{"formula": "Ca2Ni2Zn intermetallic", "sg": "Immm, #71", "xc": "rev-vdW-DF2", "remark": "doubtful: it includes the strain energy of another functional's geometry", "formation energy [eV/atom]": -0.29}
{"formula": "AgPSe", "sg": "Pnma", "case": "(100) surface, 18.4 Å film", "xc": "MS-PBEl", "remark": "doubtful: it includes the strain energy of another functional's geometry", "surface energy [J/m2]": 0.09}
{"formula": "Sb3AsS6", "sg": "P21/m", "case": "P substituting for S (site 3 of 6), 1 in 24", "xc": "rVV10", "substitution energy [eV]": 1.45}
{"formula": "barium hafnium selenide BaHfSe3", "sg": "Cmcm, #63", "xc": "r2SCAN meta-GGA", "hole mass (harmonic mean over directions) [m_e]": 0.739}